Computed values

surface reaction CH3CH2CCHCCHCH_ads → CH3CHCCHCCHCH_ads + H_ads on CoSi2(110), Co/Si termination by rev-vdW-DF2 → C-H bond length in the transition state (breaking bond) 1.67 Å, ν‡ (magnitude of the imaginary frequency, fixed slab) 806 cm-1, Q_ads^TS (Bader, net) -2.34 e, E_ZPE(TS) − E_ZPE(IS) -0.13 eV
germanium, substitutional S neighboring substitutional Al (SGe–AlGe), μ_tot(q = +1) = 0 μB, μ_tot(q = 0) = 1 μB by DFT-HSE06 (remark: depends on the cell's size) → ΔQ (+1/0) 1.33 amu^½ Å, maximum atomic displacement between charge states +1 and 0 0.06 Å
uncovered (-111) face of HfO2 in the monoclinic phase, one impact of a neutral 25 eV N atom, 0 K slab, normal-incidence trajectory whose line lies 0.80 Å from O 1.2 Å under the top and 1.59 Å from Hf 1.2 Å under the top by r2SCAN molecular dynamics (remark: the total energy wasn't well conserved; one trajectory, not a mean) → highest single-atom oxygen recoil energy in the target 7.41 eV, highest single-atom hafnium recoil energy in the target 1.48 eV
reaction N2* → 2 N* on Al/Cu-terminated η2-CuAl(001) (axes b < c < a) by harmonic transition-state theory on optB88-vdW//rev-vdW-DF2 (remark: the same calculation in rev-vdW-DF2 missed its lab check on barriers) → 200 °C forward rate constant, log10(k/s⁻¹) -3.5, 300 °C forward rate constant, log10(k/s⁻¹) -1.0, 400 °C forward rate constant, log10(k/s⁻¹) 0.9, base-10 logarithm of the per-site reverse rate constant in s⁻¹ at 300 °C and unit coverages -6.8, log10 of the reactive sticking coefficient at 300 °C -13.9
Ru(CH3)Cl(CO)3(ads) → RuCl(CO)3(ads) + CH3(ads) on mixed-terminated (Al/Ru) RuAl(110) by harmonic transition-state theory on optB88-vdW//rev-vdW-DF2 (remark: the same calculation in rev-vdW-DF2 missed its lab check on barriers) → 200 °C forward rate constant, log10(k/s⁻¹) 2.0, 300 °C forward rate constant, log10(k/s⁻¹) 3.9, 400 °C forward rate constant, log10(k/s⁻¹) 5.4, base-10 logarithm of the per-site reverse rate constant in s⁻¹ at 300 °C and unit coverages 3.5
InGaZnO4 (P2/m), Li on Zn's site next to Zn on Ga's site, Ga and Zn ordered in rows, charge +1, spin 3/2, about C1 symmetry, nucleus: Zn with 5 O at 1.94 to 2.20 Å, part of the defect, 5.18 Å from the atom with the most spin by DD-PBE0 on HSE06 geometries (remark: the sign means little, as η is near 1) → zinc-67 nuclear quadrupole coupling constant (NQCC) -16.9 MHz
amorphous indium-zinc oxide (1:5 In:Zn), O atom (bonded to 4 Zn; 3.33 Å from the defect) (the lower in shift of 2 such) at an O vacancy (charge 0; the missing O was bonded to 1 In and 3 Zn; nearest metals Zn at 1.7 Å, Zn at 1.7 Å, Zn at 1.7 Å, In at 2.5 Å and In at 3.4 Å) by DFT-r2SCAN (remark: not checked against measurements; a learned potential made the glass; with the core hole its sign may differ) → initial-state O 1s core-level binding energy shift relative to the O average in the defect-free film 0.08 eV, initial-state O 1s core-level shift (CLS) from the same atom's binding energy in the pristine structure -0.06 eV
(0001)-oriented β-Si3N4 with 6.0 OH and 6.0 NH surface species per nm², band of the rock of CH3 bonded to N (mixed with the antisymmetric deformation of CH3 bonded to N; the highest in wavenumber of 3 such; 3 modes per cell) at the reacting site after the step O-H* + Hf(NMe2)4 → O-Hf(NMe2)3* + HNMe2, in-plane cell area of 1.5 nm² by r2SCAN+rVV10 (remark: the product may have lower forms) → weight of the assigned motion in the band 60 %
bare anatase TiO2(001), etch step CF4(g) → CF3 (on 1 O and 1 Ti) + F (on 1 Ti), with the surface's Ti-O parted (CF4 breaking its C-F bond), 1.28 nm² cell by RPBE//r2SCAN+rVV10 (remark: not checked against measurements; a higher saddle may lie on the way; the saddle covers only a later part of the step; the saddle covers only part of the step; the surface is metastable, as it has a lower form) → activation energy of the reverse reaction 3.68 eV
the reactant complex of the gas-phase protolysis Ru(OH)F4 + H2O → Ru(OH)2F3 + HF, quartet by ωB97X-D3(BJ) → entropy difference ΔS vs. free reactants (298 K, 1 bar) -150.0 J/(mol K), sum of Hirshfeld charges on the atoms of the first reactant -0.25 e, net spin population on the first reactant fragment 2.99
pristine Si(001)(2×1), band of the As-H stretch of AsH2 bonded to Si (the higher in wavenumber of 2 such; one mode per cell) at the reacting site after the step AsH3(g) → AsH2* + H* (at the two atoms of one dimer (bare Si and bare C)), in-plane cell area of 2.4 nm² by DFT-PBEsol (remark: the product may have lower forms) → mean bond distance of the stretching bonds 1.532 Å
OCHCHCO on the (100) surface of rhodium by rev-vdW-DF2 (remark: this method missed its lab check on binding energies) → harmonic Gibbs free energy of adsorption at 10 Pa and 200 °C -1.45 eV, harmonic Gibbs free energy of adsorption at 10 Pa and 300 °C -1.14 eV, harmonic Gibbs free energy of adsorption at 10 Pa and 400 °C -0.83 eV
an O vacancy in amorphous In-Ga oxide (In:Ga = 1:2), mean over samples by DD-PBE0 + transition-state theory with r2SCAN prefactors (remark: a learned potential made the glass; not checked against measurements) → log10 of the defect diffusion coefficient in cm²/s for charge state +2 at 100 °C -22.0
hexagonal lanthanum(III) oxide, O self-interstitial neighboring a substitutional Hf impurity at the La site (O_i–Hf_La), Q = 0, S = 1/2, point group ~Cs by PBEsol on HSE06 geometries (remark: this charge is never the stable one) → integrated spin density summed over all Hf sites 0.00 electrons, integrated spin density summed over all La sites 0.01 electrons, integrated spin density summed over all O sites 0.99 electrons
second transition state in the aqueous oxidation of the Si-Si bond of SiF3-SiF3 (a cluster model of silicon) by HO2⁻, 3 further explicit waters, etchant at 1 mol/L, multistep oxidation; at this point: Si-O forms by ωB97M-V/SMD//B3LYP-D4 → WBI of the Si–Si bond to the leaving group 0.80, IAO charge on the central Si atom 1.60 e, IAO partial charge of the leaving silicon atom 1.52 e, Wiberg bond index of the forming Si–O bond 0.08
gallium mononitride, interstitial F atom neighboring a substitutional Cd impurity at the Ga site (F_i–Cd_Ga), charge -1, spin 1/2, about C1 symmetry, nucleus: Cd with 4 N at 2.15 to 2.52 Å and 1 F at 2.37 Å, part of the defect, 2.52 Å from the atom with the most spin by DFT-HSE06 (remark: the isotropic part lacks core polarization) → smallest-magnitude principal value of the ¹¹¹Cd hyperfine tensor 154 MHz, middle-magnitude eigenvalue of the ¹¹¹Cd hyperfine tensor A 217 MHz, principal component of the ¹¹¹Cd A tensor largest in absolute value 222 MHz
Ge (Fd-3m) doped with 1.56 at.% substitutional Be (6.8×10²⁰ cm⁻³), periodic array of neutral dopants, at the undoped r2SCAN lattice, conduction band edge taken at L by DFT-r2SCAN (remark: not checked against measurements) → change in Fermi level penetration into the valence band caused by the spin–orbit interaction (undoped host, rigid-band model, matched hole concentration) 0.092 eV
intermediate in the aqueous cleavage of the Si-O bond of Si(C6H5)(OH)2-OSiH3 (a cluster model of a low-k film or a silane's monolayer) by acid hydrolysis with H3O⁺, 3 further explicit waters, etchant at 1 mol/L, associative path; at this point: adduct by B3LYP-D4/C-PCM → internuclear distance of the scissile Si–O bond to the leaving group 1.869 Å
a shorted capacitor of polar (Pca21) HfO2 (001) between W(110) electrodes, 8 cation planes thick, bcc W strained to fit the film, abrupt single-domain model, polarization counted from cubic fluorite, with 1 O removed for each outermost cation at its top interface, polarized toward the top interface, at the interface that the polarization points away from by r2SCAN+rVV10 (remark: not checked against measurements) → interfacial O–W contact density (O in the film, W in the electrode) 19.1 per nm², minimum d(O–W) across the interface (film O, electrode W) 2.08 Å, mean interfacial bond length between film O and electrode W 2.19 Å, interfacial Hf–W contact density (Hf in the film, W in the electrode) 29.3 per nm², minimum d(Hf–W) across the interface (film Hf, electrode W) 2.90 Å, mean interfacial bond length between film Hf and electrode W 3.42 Å
V_C near the interface of SiO2 on the polar faces of 4H-SiC, model 3, SiO2 on C-face 4H-SiC(000-1), interface 2, 5.8 Å deep in the 4H-SiC, site with 4 Si neighbours by TASK (remark: one site in one model; the same calculation in HSE06 missed its lab check) → effective correlation energy U for defect charge q = +1 0.10 eV, effective correlation energy U for defect charge q = 0 1.21 eV, effective correlation energy U for defect charge q = -1 -0.29 eV
ZrO2(-111) (monoclinic, clean surface), P atom (bonded to 3 H, and to Zr of the surface) of intact adsorbed PH3, surface concentration Γ = 0.75 nm⁻² by r2SCAN+rVV10 → r(P-H) 1.41 Å, bond length between adsorbate P and surface Zr 2.88 Å, vertical position with respect to the top non-H surface atom prior to adsorption 1.7 Å
carbon (Fd-3m), substitutional Co (CoC), -2 charge state with 3 unpaired e⁻ by DFT-r2SCAN → off-center displacement of Co 0.00 Å
a Ga dangling bond (backed by three N) with added Cl near the interface of SiO2 on GaN(1-100), 0.6 Å into the GaN from interface 1 by TASK (remark: one site in one model; one charge is only metastable; a lower structure may be missing; the passivant also bonds to other atoms; its depth differs with its charge; the same calculation in HSE06 missed its lab check) → Et − Ev (+2/+1), GaN -0.29 eV, Et − Ev (+2/0), GaN -0.35 eV
an Al vacancy near the interface of Si3N4 on the polar faces of Al0.25Ga0.75N, 5.8 Å into the Al0.25Ga0.75N from interface 1, the metal face, (0001), of Al0.25Ga0.75N against Si3N4, at a site bonded to 4 N by TASK (remark: one site in one model; one charge is only metastable; the defect moves or rebonds away from this site; a broken-symmetry spin state; the same calculation in HSE06 missed its lab check) → Et − Ev (+2/+1), Al0.25Ga0.75N -0.34 eV